First-principles data

[r²SCAN+rVV10, without spin-orbit coupling, averaged at 300 K, over all directions] orthorhombic As2S9 [C222_1, no. 20]: avg. mh* = 2.94 m₀
[r²SCAN+rVV10, without spin-orbit coupling, averaged at 300 K, over all directions] CsRb2K(TeO3)2 [P-3]: avg. mh* = 1.68 m₀
[r²SCAN+rVV10, without spin-orbit coupling, averaged at 300 K, over all directions] monoclinic AgCuMgSiTe4 [Pc, no. 7]: avg. mh* = 0.75 m₀
[r²SCAN+rVV10, averaged at 300 K] triclinic HoO4Sb [P-1, no. 2]: avg. mh* = 10.95 m₀
[r²SCAN+rVV10, averaged at 300 K] Ga3Al2O6(AsO4) [R-3]: avg. mh* = 6.32 m₀